Computed values

reaction Co(NO)* → Co* + NO* on Co/Si-terminated CoSi(100) precovered with 15.4 Si per nm², in-plane cell area 1.17 nm² / r2SCAN+rVV10//rev-vdW-DF2 (remark: the same calculation in rev-vdW-DF2 missed its lab check on clean surfaces' barriers; the surface itself rearranges; the energy of spin polarization is rev-vdW-DF2's; the program warned about an electronic state; the layer rearranges into a higher form than its reference, and a lower one may exist; the slab's lower magnetic state isn't used) / energy barrier for the surface reaction from the adsorbed initial state 0.89 eV / E$_{TS}$(covered) − E$_{TS}$(clean), both relative to the gas phase -1.20 eV
monoclinic hafnium(IV) oxide (P2$_1$/c), complex formed by hydrogen at an interstitial site and a scandium substitutional on hafnium, spin-polarized, total moment 1 μB at charge state -1 and 0 μB at charge state -2 / DD-r2SCAN (remark: one charge is never the lowest (negative U); the pair isn't bound at some charges; such values missed their lab check) / Franck–Condon relaxation energy in charge state -1 after a vertical transition from charge state -2 1.81 eV / Franck–Condon relaxation energy in charge state -2 after a vertical transition from charge state -1 3.39 eV
ZrO$_2$ in the tetragonal P42/nmc structure with Ga replacing 6.25% of the cations, charge-balanced by vacancies on 1.56% of the O sites, polar-phase (111) in-plane lattice, ε$_∥$ = 0%, this phase in its lowest-energy epitaxial orientation, single quasirandom Zr$_{30}$Ga$_2$O$_{63}$ supercell / r2SCAN+rVV10 (remark: not checked against measurements) / short lattice constant of the pseudocubic cell 5.070 Å / intermediate axis length of the pseudocubic unit cell 5.078 Å / largest pseudocubic lattice parameter 5.206 Å
gas-phase reaction GaH2(tBu) → GaH3 + Me2C=CH2 / transition-state theory on r2SCAN-D4//PBE0-D3(BJ) (remark: not checked against measurements) / log10 of the first-order rate coefficient at the high-pressure limit, in s⁻¹, at 200 °C -1.1 / log10 of the first-order rate coefficient at the high-pressure limit, in s⁻¹, at 300 °C 1.3 / log10 of the first-order rate coefficient at the high-pressure limit, in s⁻¹, at 400 °C 2.9
bare Mo(110) surface, Mo atom (in C10H24MoN3; bonded to 3 N, and to 2 Mo of the surface) of reacted Mo(NtBu)2(NMe2)2 (split into C10H24MoN3 (on Mo) and C2H6N (on Mo)), adsorbed at an areal density of 0.65/nm² / RPBE ΔSCF on r2SCAN+rVV10 geometries (remark: not checked against measurements; other products may be lower; less sure for a transition metal in a compound) / core-level Mo 3d5/2 binding-energy shift (relative to Mo bonded to 4 N in gaseous Mo(NtBu)2(NMe2)2, after adding the adsorbate-free surface's work function) -2.15 eV
CuAu-ordered GaAlAs$_2$, phosphorus substitutional on aluminum, ordered phase of the alloy / r2SCAN with HSE06 band edges (remark: a charge may not be stable) / q$_{min}$ (lowest stable charge state) -1 e
oxygen vacancy in amorphous mixed Ga–Zn oxide, metal ratio Ga:Zn = 2:1, 168-atom cell, configuration 4 / HISS + transition-state theory with r2SCAN prefactors (remark: a learned potential made the glass; not checked against measurements) / log₁₀(D / cm² s⁻¹) at 100 °C for E$_F$ = E$_{CBM}$, including trapping at q = 0 -42.2 / log₁₀(D / cm² s⁻¹) at 200 °C for E$_F$ = E$_{CBM}$, including trapping at q = 0 -33.5 / log₁₀(D / cm² s⁻¹) at 300 °C for E$_F$ = E$_{CBM}$, including trapping at q = 0 -27.8 / log₁₀(D / cm² s⁻¹) at 400 °C for E$_F$ = E$_{CBM}$, including trapping at q = 0 -23.7
(31$\bar{4}$1) twin in hexagonal close-packed osmium / r2SCAN / maximum interstitial hole radius (hole center to nearest nucleus) 2.08 Å